Computed values

When CdI2-type VCl₂ [P3̄m1] is calculated with r2SCAN+U+rVV10, the average QTAIM charge of V is 1.44 e and the average QTAIM charge of Cl is -0.72 e. When monoclinic Ba₆RhPtAg₂ [P2₁/c] is calculated with r²SCAN, the average QTAIM charge of Ba is 1.04 e, the average QTAIM charge of Rh is -1.79 e, the average QTAIM charge of Pt is -1.72 e and the average QTAIM charge of Ag is -1.35 e. We ran r²SCAN on orthorhombic YAu₂Ga₄ [Pnma] and found that its average QTAIM charge of Y is 1.68 e, its average QTAIM charge of Au is -1.32 e and its average QTAIM charge of Ga is 0.24 e. We ran r²SCAN on orthorhombic AgAu₆In [Amm2] and found that its average QTAIM charge of Ag is 0.22 e, its average QTAIM charge of Au is -0.19 e and its average QTAIM charge of In is 0.89 e. We ran r2SCAN+rVV10 on monoclinic CePuBr₅ [P2₁/m] and found that its average QTAIM charge of Ce is 1.81 e, its average QTAIM charge of Pu is 1.66 e and its average QTAIM charge of Br is -0.69 e. We ran r²SCAN on orthorhombic Ti₁₁Rh₉Pt₄ [Cmmm] and found that its average QTAIM charge of Ti is 1.44 e, its average QTAIM charge of Rh is -1.26 e and its average QTAIM charge of Pt is -1.13 e. When cubic LaSc₇ [Fm3̄m] is calculated with r²SCAN, the average QTAIM charge of La is -1.23 e and the average QTAIM charge of Sc is 0.18 e. We ran r²SCAN on rhombohedral Tl₂CaPbO₆ [R3] and found that its average QTAIM charge of Tl is 1.58 e, its average QTAIM charge of Ca is 1.61 e, its average QTAIM charge of Pb is 2.11 e and its average QTAIM charge of O is -1.15 e. When orthorhombic KBaNbS₄ [Pnma] is calculated with r2SCAN+rVV10, the average QTAIM charge of K is 0.85 e, the average QTAIM charge of Ba is 1.53 e, the average QTAIM charge of Nb is 1.91 e and the average QTAIM charge of S is -1.07 e. When tetragonal CaY₅Zn₄ [P4/mmm] is calculated with r²SCAN, the average QTAIM charge of Ca is 1.08 e, the average QTAIM charge of Y is 1.08 e and the average QTAIM charge of Zn is -1.63 e. We ran r2SCAN+rVV10 on monoclinic C₆H₁₄N₈O₄S₂ [C2/c] and found that its average QTAIM charge of C is 1.47 e, its average QTAIM charge of H is 0.51 e, its average QTAIM charge of O is -1.29 e, its average QTAIM charge of N is -1.34 e and its average QTAIM charge of S is -0.03 e. When hexagonal Ag₆Zn₆In [P6/mmm] is calculated with r²SCAN, the average QTAIM charge of Ag is -0.22 e, the average QTAIM charge of Zn is 0.14 e and the average QTAIM charge of In is 0.45 e. We ran r²SCAN on orthorhombic LaScGa [Cmcm] and found that its average QTAIM charge of La is 1.08 e, its average QTAIM charge of Sc is 1.07 e and its average QTAIM charge of Ga is -2.15 e. We ran r²SCAN on monoclinic PbSe₂O₅ [P2₁/c] and found that its average QTAIM charge of Pb is 1.54 e, its average QTAIM charge of Se is 2.05 e and its average QTAIM charge of O is -1.13 e. We ran r2SCAN+U on monoclinic FeAu₃O₆ [C2/m] and found that its average QTAIM charge of Fe is 1.98 e, its average QTAIM charge of Au is 1.22 e and its average QTAIM charge of O is -0.94 e. We ran r²SCAN on orthorhombic Ba₃Au₂In₃ [Cmcm] and found that its average QTAIM charge of Ba is 1.20 e, its average QTAIM charge of Au is -1.25 e and its average QTAIM charge of In is -0.36 e. When Y3AgIn2 [P4/mmm] is calculated with r²SCAN, the average QTAIM charge of Y is 1.49 e, the average QTAIM charge of Ag is -1.57 e and the average QTAIM charge of In is -1.46 e. We ran r²SCAN on tetragonal Ho₅Ga₃ [P4/ncc] and found that its average QTAIM charge of Ho is 1.21 e and its average QTAIM charge of Ga is -2.02 e. We ran r2SCAN+rVV10 on triclinic C₁₅H₁₄N₂O₂S [P1̄] and found that its average QTAIM charge of C is 0.22 e, its average QTAIM charge of H is 0.13 e, its average QTAIM charge of O is -1.19 e, its average QTAIM charge of N is -1.33 e and its average QTAIM charge of S is -0.03 e. When tetragonal Ta₄NbW₄ [I4/mmm] is calculated with r²SCAN, the average QTAIM charge of Ta is 0.40 e, the average QTAIM charge of Nb is 0.19 e and the average QTAIM charge of W is -0.45 e. We ran r²SCAN on orthorhombic Sc₃ZrSi₈ [Pmm2] and found that its average QTAIM charge of Sc is 1.48 e, its average QTAIM charge of Zr is 1.45 e and its average QTAIM charge of Si is -0.73 e. When monoclinic Cs₆InAs₃ [P2₁/m] is calculated with r2SCAN+rVV10, the average QTAIM charge of Cs is 0.67 e, the average QTAIM charge of In is 0.43 e and the average QTAIM charge of As is -1.48 e. We ran r²SCAN on rhombohedral SrMg₂Ag₉ [R3̄m] and found that its average QTAIM charge of Sr is 1.42 e, its average QTAIM charge of Mg is 1.42 e and its average QTAIM charge of Ag is -0.47 e. We ran r2SCAN+rVV10 on AuBr2Cl [P21/c] and found that its average QTAIM charge of Au is 0.64 e, its average QTAIM charge of Br is -0.14 e and its average QTAIM charge of Cl is -0.36 e.